When the etch step (*O)2Si(OH)2 + HCOOH(g) → (*O)Si(OCHO)(OH)2 + *OH (HCOOH breaking the Si-O back bond) on α-quartz SiO2(0001) with 9.7 geminal silanols per nm² (1.44 nm² cell) is calculated with HSE06-D3(BJ)//r²SCAN+rVV10 (remark: not checked against measurements), the reactant adsorption energy (negative if bound) is -0.61 eV, the E(product) − E(separated reactants) is 1.21 eV and the reaction energy from separated reactants to product at the most favorable site found is 0.32 eV.
When the reaction SiHCl3(g) → SiHCl2* + Cl* (dissociative adsorption) at two neighbouring atoms of a step's edge (bare Si and bare Si) on stepped Si(001)-(2×1) with nonrebonded SB steps, H-terminated except at the reaction site (4.73 nm² surface cell) is calculated with r²SCAN+rVV10 (remark: not checked against measurements), the adsorption energy before reaction (negative if bound) is -0.38 eV and the energy of the product relative to the separated reactants is -2.34 eV.
We ran r²SCAN+rVV10 on the reaction AsH3(g) → AsH2* + H* (dissociative adsorption; AsH2 goes to the Si atom and H to the Ge atom) at the two atoms of one dimer (bare Si and bare Ge) on clean Si(001)-2×1 (2.36 nm² cell) (remark: not checked against measurements) and found that its adsorption energy before reaction (negative if bound) is -1.08 eV and its energy of the product relative to the separated reactants is -2.09 eV.